* Ag2MoO4 (Fd-3m): r2SCAN, averaged at 300 K mean hole mass 3.80 mₑ
* rhombohedral KLaO2 (R-3m): a calculation of effective masses (r2SCAN on HSE06's structure, without spin-orbit coupling) mean hole mass 3.05 mₑ, density-of-states mass of the electrons 1.87 mₑ, electron mass in the lightest direction 0.69 mₑ, electron mass in the heaviest direction 0.96 mₑ, electrons' distance to the next band at their edge 1.71 eV, density-of-states mass of the holes 11.36 mₑ
* trigonal CuScS2 (P3m1): a calculation of effective masses (r2SCAN on HSE06's structure, without spin-orbit coupling) mean hole mass 1.02 mₑ, density-of-states mass of the electrons 2.32 mₑ, electron mass in the lightest direction 0.84 mₑ, electron mass in the heaviest direction 1.05 mₑ, electrons' distance to the next band at their edge 1.64 eV, density-of-states mass of the holes 1.79 mₑ
* Li2PbSiO4 (I-42m): r2SCAN, averaged at 300 K mean hole mass 1.03 mₑ
* monoclinic CrSeS (C2/m): r2SCAN+rVV10, averaged at 300 K mean hole mass 0.57 mₑ
* hexagonal NaSrP (P-62m): a calculation of effective masses (r2SCAN on HSE06's structure, without spin-orbit coupling) mean hole mass 0.53 mₑ, density-of-states mass of the electrons 0.41 mₑ, electron mass in the lightest direction 0.16 mₑ, electron mass in the heaviest direction 0.80 mₑ, electrons' distance to the next band at their edge 0.17 eV, density-of-states mass of the holes 0.76 mₑ
* rhombohedral CuI (R-3m): r2SCAN, averaged at 300 K mean hole mass 1.39 mₑ [lab value: CuI (γ, F-43m): hole mass 1.4 m_e]
* Ba3Mn2Cd4Sb6 (I4/mmm): r2SCAN+rVV10, averaged at 300 K mean hole mass 0.58 mₑ
* SnS (Pnma): a calculation of effective masses (r2SCAN on HSE06+D3's structure, without spin-orbit coupling) mean hole mass 0.31 mₑ, density-of-states mass of the electrons 0.49 mₑ, electron mass in the lightest direction 0.14 mₑ, electron mass in the heaviest direction 0.56 mₑ, electrons' distance to the next band at their edge 0.87 eV, density-of-states mass of the holes 0.70 mₑ [lab value: hole mass 0.95 m_e (orthorhombic, density-of-states), electron mass 0.45 m_e (density-of-states, approximate)]
* InTeI (Pca21): a calculation of effective masses (r2SCAN on HSE06+D3's structure, without spin-orbit coupling) mean hole mass 1.77 mₑ, density-of-states mass of the electrons 1.23 mₑ, electron mass in the lightest direction 0.53 mₑ, electron mass in the heaviest direction 0.71 mₑ, electrons' distance to the next band at their edge 0.15 eV, density-of-states mass of the holes 3.32 mₑ
* orthorhombic BiSBr (Pnma): r2SCAN, averaged at 300 K mean hole mass 1.85 mₑ
* Ruddlesden–Popper Ba3Sn2O7: a calculation of effective masses (r2SCAN on HSE06's structure, without spin-orbit coupling) mean hole mass 3.43 mₑ, density-of-states mass of the electrons 0.39 mₑ, electron mass in the lightest direction 0.33 mₑ, electron mass in the heaviest direction 0.62 mₑ, electrons' distance to the next band at their edge 1.84 eV, density-of-states mass of the holes 9.60 mₑ
* FeGaAs2 (I-42d): r2SCAN, averaged at 300 K mean hole mass 0.82 mₑ
* rhombohedral SrPbS2 (R-3m): r2SCAN, averaged at 300 K mean hole mass 0.46 mₑ
* ellisite (Tl3AsS3) (R3m): r2SCAN, averaged at 300 K mean hole mass 1.08 mₑ
* cotunnite-type BaH2: r2SCAN+rVV10, averaged at 300 K mean hole mass 1.45 mₑ